ordered Si₀.₅Ge₀.₅ [Ama2, no. 40], +1.6% strain along [100], no Poisson relaxation by PBE0 → calculated energy gap 1.6 eV [experiment: Si0.5Ge0.5 (alloy, amorphous): optical gap = 1.43 eV (film, hydrogenated a-Si,Ge:H, about 50 at.% Ge, magnetron sputtered, Tauc plot)]
scandium aluminum oxide Sc₃AlO₆ [R3, no. 146] by revTPSS → calculated energy gap 4.6 eV
Sn3PbSe2Te2 [I4/mmm], -1.5% biaxial strain in the (001) plane by r2SCAN meta-GGA → calculated energy gap 0.0 eV
Cr-In compound Cr₂In [I4/mmm, no. 139] by DFT-LDA → calculated energy gap 0.0 eV
Mg-La-Al compound MgLa₆Al [P4/mmm, no. 123], uniaxial strain ε = +2% along [001] by PW91 → calculated energy gap 0.0 eV
rock-salt LiBr [Fm3̄m, no. 225] by GW (G₀W₀@PBE) → calculated energy gap 7.4 eV [experiment: band gap = 7.6 eV (NaCl structure)]
Cd₂Zn₂PbGeO₈ [Pmm2, no. 25], strained +4.5% in shear between [100] and [010] by GGA-PBEsol (remark: doubtful: the gap is so narrow that the bands may be crossed or inverted) → calculated energy gap 0.0 eV
tungsten molybdenum silicide WMo₂Si₆ [C222, no. 21], under biaxial strain of -0.75% in the (010) plane by HSEsol → calculated energy gap 0.4 eV
ordered Mg₀.₅Cd₀.₅Te [R3m, no. 160] by HSE06 hybrid DFT → calculated energy gap 2.2 eV
ordered Sn₀.₄Ge₀.₆ [R3̄m, no. 166], under biaxial strain of +1.6% in the (0001) plane by GGA-PBE → calculated energy gap 0.0 eV
InGaSe2Te [R3m] by PBE+D3(BJ) → calculated energy gap 0.0 eV
AgLiTaNbO₆ [R3, no. 146], +2% strain along [0001], no Poisson relaxation by GGA-PBE → calculated energy gap 2.3 eV
ordered Zr₀.₂₅Ti₀.₇₅O₂ [C222, no. 21], under biaxial strain of +1.6% in the (010) plane by HSE03 → calculated energy gap 3.3 eV
BiSbSe₃, 2D sheet by RPBE → calculated energy gap 0.7 eV
copper cadmium antimonide CuCdSb [F4̄3m, no. 216] by GGA-PBEsol → calculated energy gap 0.0 eV
CdCaF4 [Cmmm] by GGA-PBE → calculated energy gap 4.6 eV
GaAl2PAs2 [P3m1] by PBE0@PBE → calculated energy gap 2.6 eV
ordered Ge₀.₅Si₂.₅N₄ [Pm, no. 6], under biaxial strain of -3% in the (001) plane by HSE06@PBE → calculated energy gap 5.7 eV
lead tin bismuth oxide Pb₄Sn₂Bi₂O₁₃ [Imm2, no. 44] by GGA-PBE → calculated energy gap 0.9 eV
tantalum niobium silicide Ta₂NbSi₆ [C222, no. 21], +2.4% strain along [010], no Poisson relaxation by GGA-PBEsol → calculated energy gap 0.0 eV
ordered ZrPCl₀.₅Br₀.₅, 2D sheet, isotropic in-plane strain of -1% by GGA-PBEsol → calculated energy gap 0.0 eV
ordered Hf₀.₇₅Zr₀.₂₅O₂ [Pmm2, no. 25], at 4 GPa by HSE06@PBE → calculated energy gap 6.4 eV
Ge₆SSe₃Te₂ [C2/m, no. 12] by HSE06 hybrid DFT → calculated energy gap 0.2 eV
Sn2CO6 [C222] by HSE06@PBE → calculated energy gap 3.4 eV